[RPBE//rev-vdW-DF2] Ru(CH3NC(CH3)NCH2)(Me-amd)(CO)2 adsorbed on Al-terminated RuAl(100), Me-amd: N,N'-dimethylacetamidinate (remark: the same calculation in rev-vdW-DF2 missed its lab check; some starts fell apart, so it may be short-lived): formation energy (against Ru(s), CH4(g), NH3(g), H2O(g) and H2(g)) = 13.79 eV
[PBE0-D3(BJ)//ωB97X-D3(BJ)] gas-phase dissociative ionization e⁻ + Si(NEt2)(OMe)2 → Si(NEt2)(OMe) + OCH3⁺ (rearranged) + 2 e⁻ (remark: not checked against measurements): thermochemical threshold energy at 0 K = 10.07 eV
[PBE0-D3(BJ)//ωB97X-D3(BJ)] addition reaction WOCl4 + CH3OH → W(CH3O)(OH)Cl4 in the gas phase (remark: not checked against measurements): reaction enthalpy at 298 K = -37.6 kJ/mol
[ωB97M-V/C-PCM//B3LYP-D4] aqueous reaction in which H2O2 oxidizes Si(OH)2F-H at its Si–H bond, 3 additional explicit water molecules, 1 M etchant, stepwise oxidation, alternative to the lowest pathway found (remark: this method missed its lab check): Gibbs energy barrier at 25 °C (largest rise from the reactants or any minimum reached first) = 106.6 kJ/mol
[harmonic transition-state theory on RPBE//rev-vdW-DF2] dissociation of adsorbed CH3CH2NHCH3 into adsorbed CH3CHNHCH3 and H on Ir(111): log10 of the forward rate constant in s⁻¹ (200 °C) = 5.4, log10 of the forward rate constant in s⁻¹ (300 °C) = 6.7, log10 of the forward rate constant in s⁻¹ (400 °C) = 7.7, log10 of the backward rate constant in s⁻¹ (300 °C, per site at unit coverages) = 4.4, log10 of the reaction probability per collision from the gas (300 °C) = -8.5
[r2SCAN with HSE06 band edges] rutile SnO2 (P42/mnm), La on Sn's site (remark: a further charge may be stable; this method missed its lab check): highest stable charge = 0.00 e, lowest stable charge = -1 e
[DFT-PBEsol] Sr-doped monoclinic Hf0.25Zr0.75O2 (P21/c) with Sr on 3.12% of cation sites and charge-compensating vacancies on 1.56% of O sites, zero external stress, random alloy modelled by one Zr24Hf7SrO63 SQS (remark: not checked against measurements): shortest edge of the pseudocubic cell = 5.131 Å, middle edge of the pseudocubic cell = 5.217 Å, longest edge of the pseudocubic cell = 5.301 Å
[DFT-HSE06] normal spinel magnesium aluminum oxide, magnesium-site cobalt: distance from the Co atom to its nearest neighbour, O (charge +2) = 1.79 Å, displacement of the Co atom from the lattice site (charge +2) = 0.00 Å, distance from the Co atom to its nearest neighbour, O (charge +1) = 1.86 Å, displacement of the Co atom from the lattice site (charge +1) = 0.01 Å, distance from the Co atom to its nearest neighbour, O (charge -1) = 1.91 Å, displacement of the Co atom from the lattice site (charge -1) = 0.16 Å
[ωB97M(2)//PBE0-D3(BJ)] the gas-phase reaction Al(NCO)3 → Al(NCO)2 + NCO (remark: not checked against measurements): bond dissociation enthalpy at 298 K = 515.7 kJ/mol
[r2SCAN on r2SCAN+rVV10 geometries] hydrogenated amorphous carbon (a-C:H, 36 at.% H, C96H54 cell), one CO molecule, at the bottleneck of one cell, 21-membered C ring, centered 1.32 Å from the nearest atom of the unperturbed glass, shortest contact O–H 2.03 Å (remark: not checked against measurements; the glass is a bond-switching model; for the intact gas, which may also react with the glass): barrier to permeation (highest point of the easiest path through the glass, relative to the free gas) = 1.46 eV, barrier to diffusion (highest point of the easiest path through the glass, relative to the lowest site) = 1.58 eV
[RPBE//rev-vdW-DF2] Mo(321) with adsorbed CCHCHC (remark: the same calculation in rev-vdW-DF2 missed its lab check): formation energy (against CH4(g) and H2(g)) = 4.35 eV
[r2SCAN with HSE06 band edges] B-niobia (No. 15), copper interstitial (remark: a lower state may be missing; less sure for a partly filled d or f shell; the carriers may be the host's own; a charge may not be stable; the host's gap is unsure): transition level above valence band (+4/+3) = 0.53 eV, transition level below conduction band (+4/+3) = 3.53 eV
[r2SCAN+rVV10] Sc/F co-substituted polar orthorhombic ZrO2, Sc at 12.5% of the cation sublattice and F at 6.25% of the anion sublattice, zero stress, one Zr28Sc4O60F4 SQS supercell, coherent switching, oxygen moving across the cation planes, Pbcm pathway (remark: this method missed its lab check; real films switch at far lower fields): intrinsic coercive field from the path's steepest slope (forward) = 12.8 MV/cm, intrinsic coercive field from the path's steepest slope (backward) = 12.8 MV/cm
[ωB97M(2)//PBE0-D3(BJ)] gas-phase reaction Sc(acac)3 → Sc(CH3C(O)CHCO)(acac)2 + CH3, acac: acetylacetonate (remark: not checked against measurements): reaction enthalpy at 298 K = 390.3 kJ/mol
[DFT-HSE06] monoclinic hafnium dioxide (No. 14), pair made of the fluorine interstitial and the hydrogen interstitial, charge +1, spin 1/2, about C1 symmetry, nucleus: F with 2 O at 2.12 to 2.29 Å and 3 Hf at 2.22 to 2.48 Å, part of the defect, 2.12 Å from the atom with the most spin (remark: in a test radical the isotropic part was over 25% off the all-electron value): isotropic ¹⁹F hyperfine coupling a = 326 MHz, axial ¹⁹F hyperfine coupling b (A∥ = a + 2b) = 154 MHz
[DFT-r2SCAN] a-InGaZnO4, 11 O atoms (those within 4 Å of the defect) at interstitial H (charge -1; as H on metal; nearest metals Zn at 1.7 Å, In at 1.8 Å, Ga at 2.9 Å, Zn at 3.0 Å and In at 3.2 Å) (remark: not checked against measurements; a learned potential made the glass; usually not the lowest form at this charge; includes a lasting rearrangement of the glass; without the cell's charged background, about 0.2 eV higher per unit of positive charge): mean initial-state O 1s binding-energy shift (relative to the same atoms without the defect) = -0.10 eV